Calculated properties

formula  symmetry  case  functional  smallest-magnitude principal component of the carbon-13 HFC tensor [MHz]  principal ¹³C hyperfine coupling constant of intermediate magnitude [MHz]  largest-magnitude principal value of the ¹³C hyperfine tensor [MHz]  core contribution to A_iso(¹³C) [MHz]
4H-SiC  P6₃mc  (Oᵢ–Mg_Si) defect complex, 4H polytype, charge +1, spin 1/2, on the quasi-cubic site of Si, about C1 symmetry, nucleus: C with 3 Si at 1.86 to 1.87 Å and 1 Mg at 2.10 Å, with the most spin  hybrid DFT (HSE06)  -2.27  -2.50  153  -59.5